ordered HgS$_{0.5}$Se$_{0.5}$(11$\bar{2}$0) surface (space group P3m1, No. 156), film thickness 4.3 Å; PET-OMAD-S (machine-learned potential); E$_{surf}$ 0.1 J/m^2
RhPb$_2$(101) surface (space group I4/mcm, No. 140), film thickness 6.6 Å; r²SCAN; E$_{surf}$ 0.6 J/m^2
ordered WGe$_{0.5}$Si$_{1.5}$(010) surface (space group Amm2, No. 38), film thickness 9.1 Å; DFT-LDA (remark: doubtful: it includes the strain energy of another functional's geometry); E$_{surf}$ 2.5 J/m^2
NaCl-type AgCl(110) surface, film thickness 15.4 Å; GGA-PBEsol; E$_{surf}$ 0.4 J/m^2
NiAs-type CrTe(11$\bar{2}$0) surface, film thickness 4.1 Å; PET-OMat-S (machine-learned potential); E$_{surf}$ 0.2 J/m^2
Pb2TeS (space group P4/mmm), (110) surface, 9.5 Å film; TPSS (remark: doubtful: it includes the strain energy of another functional's geometry); E$_{surf}$ 0.2 J/m^2
Sc$_2$InGaN$_4$(110) surface (space group P4/mmm, No. 123), film thickness 6.7 Å; DFT-LDA (remark: doubtful: it includes the strain energy of another functional's geometry); E$_{surf}$ 1.2 J/m^2
ordered Hf$_{0.6}$Zr$_{0.4}$N(100) surface (space group C2/m, No. 12), film thickness 14.0 Å; PET-MAD-S 1.6 (machine-learned potential); E$_{surf}$ 2.6 J/m^2
low cristobalite (SiO$_2$), (001)-oriented surface, film thickness 8.9 Å; CHGNet 0.3.0 (machine-learned potential); E$_{surf}$ 1.9 J/m^2 [measured: SiO2 (amorphous): mean surface energy = 0.26 J/m² (296 K, total surface energy, anhydrous, heat of solution)]
MgZn2Se3 (space group Imm2), (010) surface, 12.2 Å film; TPSS (remark: doubtful: it includes the strain energy of another functional's geometry); E$_{surf}$ 0.3 J/m^2
ScGaO$_3$(11$\bar{2}$0) surface (space group R3c, No. 161), film thickness 5.2 Å; DFT-LDA (remark: doubtful: it includes the strain energy of another functional's geometry); E$_{surf}$ 1.6 J/m^2
wurtzite AlN(10$\bar{1}$0) surface, film thickness 16.2 Å; PET-MAD-S 1.6 (machine-learned potential); E$_{surf}$ 2.4 J/m^2
CaPd2Si2 (space group I4/mmm), (100) surface, 8.3 Å film; r²SCAN (remark: doubtful: it includes the strain energy of another functional's geometry); E$_{surf}$ 1.3 J/m^2
Si2CGe (space group P3m1), (11-20) surface, 6.9 Å film; GGA-PBEsol; E$_{surf}$ 0.4 J/m^2
AlNbO4 (space group P21), (100) surface, 9.7 Å film; r²SCAN; E$_{surf}$ 1.3 J/m^2
ordered Hf$_{0.25}$Ti$_{0.75}$(110) surface (space group P4/mmm, No. 123), film thickness 10.6 Å; DFT-LDA (remark: doubtful: it includes the strain energy of another functional's geometry); E$_{surf}$ 1.9 J/m^2